Crystal  Symmetry  Case  Functional  Lowest Γ-point phonon frequency excluding acoustic modes (imaginary reported as negative) [cm⁻¹]
molybdenum sulfide MoS2  -  two-dimensional structure, ε_biax = +2.4% in plane  LDA  282.9
wurtzite GaSb  -  -  PBE+D3(BJ)  31.87
hexagonal palladium iridium nickel germanide Pd2IrNiGe2  P-6m2  -  PET-OMat-S (machine-learned potential)  -83.49
aluminum nitride AlN  -  under uniaxial strain of -0.8% in the [0001] direction  PET-OMat-S (machine-learned potential)  233.6
tetragonal Li2ClF  P4/mmm  -  revTPSS  -247.2
Sr2MgMoO6  I4/m  -2.4% uniaxial strain along [100]  GGA-PBEsol  35.66
L12 LiAl3  -  -  r²SCAN  225.0
Sn3SSeTe  I4mm  -  PET-OMat-S (machine-learned potential)  -72.74
cubic intermetallic Zr3Sn  Fm-3m  with the lattice vectors of Ti3Sn  GGA-PBEsol  173.0
merenskyite (PdTe2)  -  -  CHGNet 0.3.0 (machine-learned potential)  69.81
perovskite-type Mn4C  Pm-3m  -  PET-OMat-S (machine-learned potential)  121.9
gallium phosphide GaP  -  +2.4% isotropic strain within the (001) plane  r2SCAN+D3(BJ)  360.6
tetragonal potassium nickel oxide K2NiO2  I4/mmm  -2.4% isotropic strain within the (001) plane  GGA-PBEsol  90.87
rhombohedral intermetallic LaPtZnGa  R3m  -  PET-OMAD-S (machine-learned potential)  94.61
tetragonal thorium nickel germanide ThNi2Ge2  I4/mmm  -  AM05  49.42
rhombohedral beryllium magnesium mercury telluride BeMg3Hg3Te7  R3m  -  SevenNet-0 (machine-learned potential)  14.15
cubic PbTiO3  -  -  LAK  -170.1
trigonal platinum sulfide PtS2  P-3m1  +2% biaxial (0001) strain at constant perpendicular cell length  LDA  290.1
orthorhombic tantalum silicide TaSi  Cmmm  -  PET-MAD-S 1.6 (machine-learned potential)  -135.4
monoclinic ordered CoGe0.5Si0.5  P2_1  -  GGA-PBEsol  121.1
MgAl2TiO6  P4/mmm  -  MACE-MPA-0 (machine-learned potential)  -328.3
Al4As3Sb  Amm2  -  GGA-PBE  56.90
tetragonal hafnium zirconium niobium oxide HfZrNb2O8  I-4  -  SevenNet-0 (machine-learned potential)  33.42
Ga3AlN2P2  Cmm2  +1.2% biaxial strain in the (001) plane  MACE-MPA-0 (machine-learned potential)  107.7